DFT results

At the HSE06 level, GaAl₃As₂PBi (space group Cm) shows a formation energy per atom of -0.4 eV atom⁻¹.
According to HSE06+D3(BJ), a nanosheet of Hf₂Pt₃S₇Se₃ (space group Cm) (1-layer-thick film) (remark: doubtful) has a VBM depth below vacuum of 6.0 eV.
At the r2SCAN+D3(BJ)-ATM level, a Sr atom occupying a Ba lattice site in Ba₂CaF₆ (space group Immm) (site fraction 1/8) shows a substitution energy E_sub of -0.2 eV.
According to HSE06+D3(BJ), a neutral S vacancy (site 3 of 7) in ZrSn3S7Se (space group Pm) (36-atom cell, from the pure elements) (remark: doubtful: it includes the strain energy of another functional's geometry) has an E_f of 2.1 eV.
At the LDA level, a (001) film of TaRh (about 11 Å thick ({0001} on the underlying hexagonal axes)) shows an electronic density of states near the Fermi level (within about 0.2 eV) of 0.871 states/eV per atom.
According to PBEsol, the (100) surface of LaTiO3 (space group C2/m) (13.1 Å film) has a calculated band gap of 0.0 eV. Experimentally, bulk LaTiO3 (phase not stated) has a band gap of 0.2 eV (Mott insulating phase, approximate).
At the vdW-DF3-opt1 level, Zr₂B(11-20) surface (space group R3m) (thickness t = 9.5 Å) (remark: doubtful: the cells may differ in a second way, such as a distortion that only some of them made, so their differences needn't come from the stated change) shows a workfunction of 3.5 eV.
According to LDA, Cs substituting for K in K2HfNbO6 (space group Fm-3m) (1 in 8) has an electronic density of states near the Fermi level (within about 0.4 eV) of 0.500 states/eV per atom.